| compound | symmetry | functional | shear modulus [GPa] | Young's modulus [GPa] | expt. |
|---|---|---|---|---|---|
| Sc₆SiSe₅ | C2/m | DFT (r2SCAN) | 51 | 127 | - |
| LiPt₃ | Pm3̄m | DFT (r2SCAN) | 92 | 241 | - |
| ScCuZn | Amm2 | DFT (r2SCAN) | 55 | 140 | - |
| Mg₇In₄ | P6̄m2 | DFT (r2SCAN) | 23 | 59 | - |
| ordered AgIn₀.₅Ga₀.₅Se₂ | I4̄ | DFT (r2SCAN) | 15 | 42 | - |
| Ba2AuBi | Fm-3m | DFT (r2SCAN) | 16 | 42 | - |
| orpiment (arsenic trisulfide) | - | r2SCAN+D4 | 13 | 31 | As2S3 (amorphous, glass): shear modulus 6.48 GPa, Young's modulus 16 GPa |
| Ag₃Al | Pmmn | DFT (r2SCAN) | 24 | 66 | - |
| YNi₃P₂ | Pmmn | DFT (r2SCAN) | 83 | 214 | - |
| rutile rhodium dioxide | - | DFT (r2SCAN) | 90 | 243 | - |
| Ca₂HfO₄ | Pbam | DFT (r2SCAN) | 76 | 193 | - |
| CsTe₄Se₂ | P1 | r2SCAN+rVV10 | 7 | 17 | - |
| SmHf₂N₃ | P3̄m1 | DFT (r2SCAN) | 153 | 376 | - |
| Ca₃Au₄Ga₄ | Immm | DFT (r2SCAN) | 27 | 72 | - |
| Al₃₅As₃₆P | P3̄m1 | DFT (r2SCAN) | 43 | 112 | - |
| niobium arsenide (NbAs) | I4₁md | DFT (r2SCAN) | 97 | 245 | - |